Computed values

We ran DFT (r2SCAN) on μ-Ni6Nb7 (external pressure of 10 GPa) and found that its ΔV/V is -4.253 %. We ran r²SCAN+rVV10 on MoLi2Te4 in No. 121 (external pressure of 4 GPa) and found that its ΔV/V is -16.71 %. When Sc2CuInO5 in P3m1 (at 6 GPa) is calculated with DFT (r2SCAN), the ΔV/V is -7.424 %. When Ni3Pt2Pd3 in No. 160 (external pressure of 8 GPa) is calculated with DFT (PBEsol), the ΔV/V is -3.199 %. We ran hybrid DFT (HSE06) on InGa3Al4N8 in P3m1 (at 3 GPa) and found that its ΔV/V is -1.359 %. When PbGe14Si in No. 156 (external pressure of 1 GPa) is calculated with DFT (r2SCAN), the ΔV/V is -1.424 %. When Al2Mg2Se5 in No. 164 (external pressure of 1 GPa) is calculated with HSE06+D3, the ΔV/V is -2.701 %. When Cu4Ag2Ni in No. 160 (external pressure of 15 GPa) is calculated with DFT (r2SCAN), the ΔV/V is -8.052 %. We ran DFT (r2SCAN) on ZnSnPb2Te4 in No. 123 (external pressure of 6 GPa) and found that its ΔV/V is -10.52 %. When CoAuCu4Sn6 in P-3m1 (at 10 GPa) is calculated with DFT (r2SCAN), the ΔV/V is -8.010 %. We ran DFT (r2SCAN) on TlSbTe2 in R-3m (at 1.5 GPa) and found that its ΔV/V is -4.102 %. When Al5CoRu5Nb in No. 119 (external pressure of 12 GPa) is calculated with DFT (r2SCAN), the ΔV/V is -4.749 %. When GaS in R-3m (at 1 GPa) is calculated with HSE06+D3, the ΔV/V is -4.077 %. We ran DFT (r2SCAN) on ordered La3In0.5Ga0.5 in No. 187 (external pressure of 2 GPa) and found that its ΔV/V is -4.476 %. We ran r²SCAN+D3(BJ) on Se in No. 166 (external pressure of 2 GPa) and found that its ΔV/V is -6.312 %. When Zr5Hf2C3N4 in No. 160 (external pressure of 12 GPa) is calculated with DFT (r2SCAN), the ΔV/V is -4.238 %. We ran hybrid DFT (HSE06) on KCN in R3m (at 5 GPa) and found that its ΔV/V is -16.98 %. When TeS in No. 1 (external pressure of 0.5 GPa) is calculated with DFT (PBEsol), the ΔV/V is -2.014 %. When Ga2MgTe4 in No. 97 (external pressure of 4 GPa) is calculated with DFT (r2SCAN), the ΔV/V is -9.573 %. We ran DFT (r2SCAN) on Sn3Cu3Pd4Ni2 in No. 156 (external pressure of 2 GPa) and found that its ΔV/V is -1.241 %. When Sb3Te4 in R-3m (at 4.5 GPa) is calculated with r²SCAN+D3(BJ), the ΔV/V is -8.513 %. We ran r²SCAN+rVV10 on Sn2MoS2Se4 in No. 156 (external pressure of 3 GPa) and found that its ΔV/V is -6.819 %. When ordered Rb0.5K0.5CuC2 in No. 115 (external pressure of 6 GPa) is calculated with hybrid DFT (HSE06), the ΔV/V is -22.79 %. We ran hybrid DFT (HSE06) on GaZn2AgO4 in No. 121 (external pressure of 16 GPa) and found that its ΔV/V is -11.81 %.